DFT results

cubic Sc₂O₃ (Ia3̄), nitrogen-on-oxygen substitution adjacent to a scandium vacancy, charge state +2, C1 symmetry by PBEsol at r2SCAN's lattice => mean distance from N to 2 O neighbours (for the defect's N) 1.266 Å
bixbyite In₂O₃ (Ia3̄), nitrogen-on-oxygen substitution adjacent to an indium vacancy, charge state +4, C1 symmetry by RPBE at r2SCAN's lattice (remark: further local modes may be missing) => mean distance from N to 2 O neighbours (for the defect's N) 1.245 Å
baddeleyite-type HfO₂, zirconium-on-hafnium substitution adjacent to the nitrogen interstitial, charge state +1, C1 symmetry by PBEsol at r2SCAN's lattice => mean distance from N to 2 O neighbours (for the defect's N) 1.476 Å
InGaZnO₄ (P2/m), nitrogen interstitial, row-ordered Ga/Zn, charge state +3, C1 symmetry by r²SCAN (remark: further local modes may be missing) => mean distance from N to 2 O neighbours (for the defect's N) 1.265 Å, net spin moment 0 μB
monoclinic ZrO₂, nitrogen-on-oxygen substitution adjacent to a silicon-on-zirconium substitution, net charge +3, oxygen site of coordination number 3, defect symmetry C1 by HSE06 at r2SCAN's lattice => mean distance from N to 2 O neighbours (for the defect's N) 1.410 Å, mean distance from Si to 3 O neighbours (for the defect's Si) 1.742 Å